DFT results

Q: What does PBE0-D3(BJ)/SMD//B3LYP-D4 give for the aqueous cleavage of the Si-O bond of SiH-O at a corner of the cage Si4O6, whose other corners bear H (a cluster model of hydrogen silsesquioxane) by H3PO4 (3 further explicit waters, etchant at 1 mol/L, associative path) (remark: this method missed its lab check)?
A: The largest free energy barrier at 25 °C measured from the reactants or any preceding minimum is 37.9 kJ mol⁻¹ and the log10 of the Eyring rate constant per bond (s⁻¹) at 25 °C and 1 M etchant is 6.2.

Q: What does ωB97M-V/SMD//B3LYP-D4 give for the Si-N cleavage reaction in the SiN_x wet etch by aqueous HCl (model cluster SiF3-N(SiH3)2) (3 further explicit waters, etchant at 1 mol/L, its parts already together, associative path) (remark: this method missed its lab check; ωB97M-V's Si-N barriers are far below those from measured etch rates)?
A: The largest free energy barrier at 25 °C measured from the reactants or any preceding minimum is 53.8 kJ mol⁻¹ and the log10 of the reaction rate per bond in 1/s from the Eyring equation at 25 °C with the preassociated etchant complex at 1 M is 3.4.

Task: estimate the LC-ωPBE-D3(BJ)/SMD//B3LYP-D4 result for Si–N bond cleavage by HF together with H3O⁺ in the silicon nitride cluster model Si(NH2)2F-NHSiH3 in aqueous solution (3 further explicit waters, etchant at 1 mol/L, its parts already together, associative path) (remark: this method missed its lab check; probably overstates the barrier, as another protonated group would leave first; ωB97M-V's Si-N barriers are far below those from measured etch rates).
Answer: largest free energy barrier at 25 °C measured from the reactants or any preceding minimum 34.0 kJ mol⁻¹ and log10 of the reaction rate per bond in 1/s from the Eyring equation at 25 °C with the preassociated etchant complex at 1 M 6.8

Task: estimate the ωB97M-V/C-PCM//B3LYP-D4 result for the aqueous cleavage of the Si-Si bond of Si(OH)-Si under the dimer of a nine-atom cage cut from Si(100) and capped with H (a cluster model of silicon) by HF (3 further explicit waters, etchant at 1 mol/L, associative path) (remark: this method missed its lab check).
Answer: largest free energy barrier at 25 °C measured from the reactants or any preceding minimum 85.7 kJ mol⁻¹ and log10 of the Eyring rate constant per bond (s⁻¹) at 25 °C and 1 M etchant -2.2

Task: estimate the PBE0-D3(BJ)/SMD//B3LYP-D4 result for the aqueous cleavage of the Si-H bond of SiH(SiH3)2-H (a cluster model of silicon) by water (helped by HF) (3 further explicit waters, etchant at 1 mol/L, associative path) (remark: this method missed its lab check).
Answer: largest free energy barrier at 25 °C measured from the reactants or any preceding minimum 128.6 kJ mol⁻¹ and log10 of the Eyring rate constant per bond (s⁻¹) at 25 °C and 1 M etchant -9.7

Q: What does ωB97M-V/SMD//B3LYP-D4 give for Si–Si bond cleavage in the silicon cluster model SiH2(SiH3)-SiH3 by OH⁻ in the presence of N(CH3)4⁺ in aqueous solution (3 further explicit waters, etchant at 1 mol/L, its parts already together, associative path) (remark: this method missed its lab check)?
A: The largest free energy barrier at 25 °C measured from the reactants or any preceding minimum is 45.8 kJ mol⁻¹ and the log10 of the reaction rate per bond in 1/s from the Eyring equation at 25 °C with the preassociated etchant complex at 1 M is 4.8.

Q: What does r²SCAN-D4/SMD//B3LYP-D4 give for the aqueous cleavage of the Si-C bond of Si(OH)3-CH2OH (a cluster model of a low-k film, as made or after a plasma) by water (3 further explicit waters, in pure water, associative path) (remark: this method missed its lab check)?
A: The largest free energy barrier at 25 °C measured from the reactants or any preceding minimum is 159.7 kJ mol⁻¹ and the log10 of the per-bond transition state theory rate in s⁻¹ at 25 °C in pure H2O is -15.2.

Q: What does DLPNO-CCSD(T)/CBS//B3LYP-D4 plus ωB97M-V/SMD solvation give for Si–Si cleavage in SiH3-SiH3 (Si cluster model, etching species: H3PO4, solvent: water) (3 further explicit waters, etchant at 1 mol/L, direct path with no adduct) (remark: this method missed its lab check)?
A: The largest free energy barrier at 25 °C measured from the reactants or any preceding minimum is 149.7 kJ mol⁻¹ and the log10 of the Eyring rate constant per bond (s⁻¹) at 25 °C and 1 M etchant is -13.4.

Q: What does PBE0-D3(BJ)/SMD//B3LYP-D4 give for the splitting of the silicon model compound SiHF2-SiH3 at the Si-Si bond by the F⁻ anion in water (3 further explicit waters, etchant at 1 mol/L, associative path) (remark: this method missed its lab check)?
A: The largest free energy barrier at 25 °C measured from the reactants or any preceding minimum is 68.5 kJ mol⁻¹ and the log10 of the Eyring rate constant per bond (s⁻¹) at 25 °C and 1 M etchant is 0.8.

Task: estimate the r²SCAN-D4/SMD//B3LYP-D4 result for the breaking of the Si-Ge bond in a cluster model of SiGe, SiH(SiH3)2-GeH3, on reaction with OH⁻ in the aqueous phase (3 further explicit waters, etchant at 1 mol/L, an alternative to the lowest path found, direct path with no adduct) (remark: this method missed its lab check; ωB97M-V's barriers for Ge and SiGe are far above those from measured etch rates).
Answer: largest free energy barrier at 25 °C measured from the reactants or any preceding minimum 63.0 kJ mol⁻¹

Task: estimate the ωB97M-V/C-PCM//B3LYP-D4 result for Ge–Ge bond rupture on H2F3⁻ attack in aqueous medium (germanium represented by the cluster Ge(GeH3)(OH)2–GeH3) (3 further explicit waters, etchant at 1 mol/L, associative path) (remark: this method missed its lab check; ωB97M-V's barriers for Ge and SiGe are far above those from measured etch rates).
Answer: largest free energy barrier at 25 °C measured from the reactants or any preceding minimum 117.7 kJ mol⁻¹ and log10 of the Eyring rate constant per bond (s⁻¹) at 25 °C and 1 M etchant -7.8

Task: estimate the PBE0-D3(BJ)/SMD//B3LYP-D4 result for the aqueous cleavage of the In-Sb bond of In(OH)2(H2O)-SbH2 (a cluster model of InSb) by HBr (3 further explicit waters, etchant at 1 mol/L, its parts already together, direct path with no adduct) (remark: this method missed its lab check; a lower path may exist; the metal has fewer neighbors than in many solids, so may react far more easily than its film; the metal may hold too few waters; ωB97M-V's barriers on metals are below measured ones).
Answer: overall free-energy barrier ΔG‡ (25 °C, largest climb from the reactants or any earlier minimum, even an off-pathway one) 144.5 kJ mol⁻¹ and log10 of the reaction rate per bond in 1/s from the Eyring equation at 25 °C with the preassociated etchant complex at 1 M -12.5

Q: What does ωB97M-V/C-PCM//B3LYP-D4 give for the aqueous reaction of HCl with [Ga(OH)3-NH2]⁻, a cluster representing GaN in base, to break the Ga-N bond (3 further explicit waters, etchant at 1 mol/L, its parts already together, a path on which the metal first binds the new group) (remark: this method missed its lab check; the metal has fewer neighbors than in many solids, so may react far more easily than its film; the metal may hold too few waters; ωB97M-V's barriers on metals are below measured ones)?
A: The largest free energy barrier at 25 °C measured from the reactants or any preceding minimum is 27.1 kJ mol⁻¹ and the log10 of the reaction rate per bond in 1/s from the Eyring equation at 25 °C with the preassociated etchant complex at 1 M is 8.0.

Task: estimate the LC-ωPBE-D3(BJ)/SMD//B3LYP-D4 result for silicon oxidation by aqueous HOCl in the cluster approximation (Si-Si bond of Si(OH)3-SiH3) (3 further explicit waters, etchant at 1 mol/L, an alternative to the lowest path found, multistep oxidation) (remark: this method missed its lab check).
Answer: largest free energy barrier at 25 °C measured from the reactants or any preceding minimum 92.9 kJ mol⁻¹

Q: What does ωB97M-V/SMD//B3LYP-D4 give for the Si-N cleavage reaction in the SiN_x wet etch by aqueous H2SO4 (model cluster Si(NH2)2F-NHSiH3) (3 further explicit waters, etchant at 1 mol/L, its parts already together, associative path) (remark: this method missed its lab check; probably overstates the barrier, as another protonated group would leave first; ωB97M-V's Si-N barriers are far below those from measured etch rates)?
A: The largest free energy barrier at 25 °C measured from the reactants or any preceding minimum is 36.6 kJ mol⁻¹ and the log10 of the reaction rate per bond in 1/s from the Eyring equation at 25 °C with the preassociated etchant complex at 1 M is 6.4.

Q: What does PBE0-D3(BJ)/SMD//B3LYP-D4 give for the aqueous oxidation of the Si-Ge bond of SiF3-GeH3 (a cluster model of SiGe) by HO2⁻ (3 further explicit waters, etchant at 1 mol/L, multistep oxidation) (remark: this method missed its lab check; ωB97M-V's barriers for Ge and SiGe are far above those from measured etch rates)?
A: The largest free energy barrier at 25 °C measured from the reactants or any preceding minimum is 26.3 kJ mol⁻¹ and the log10 of the Eyring rate constant per bond (s⁻¹) at 25 °C and 1 M etchant is 8.2.